{"formula": "WOBr + O⁻ channel of DEA to gaseous WO2Br", "xc": "r²SCAN-D4//ωB97X-D3(BJ)", "remark": "not checked against measurements", "thermochemical threshold energy at 0 K [eV]": 5.83}
{"formula": "ion-pair production in the gas phase (e + AlH2Br → AlH2⁺ + Br⁻ + e)", "xc": "B2GP-PLYP-D3(BJ)//ωB97X-D3(BJ)", "remark": "not checked against measurements", "thermochemical threshold energy at 0 K [eV]": 8.22}
{"formula": "gas-phase dissociative electron attachment e⁻ + Mo(iPrCp)H → MoH⁻ + iPrCp", "xc": "PBE0-D3(BJ)//ωB97X-D3(BJ)", "remark": "not checked against measurements; a ground state's spin is unsure", "thermochemical threshold energy at 0 K [eV]": 2.58}
{"formula": "the gas-phase dissociative ionization e⁻ + ZnCl(OSiH3) → Zn(OSiH3)⁺ + Cl + 2 e⁻", "xc": "B2GP-PLYP-D3(BJ)//ωB97X-D3(BJ)", "remark": "not checked against measurements", "thermochemical threshold energy at 0 K [eV]": 13.10}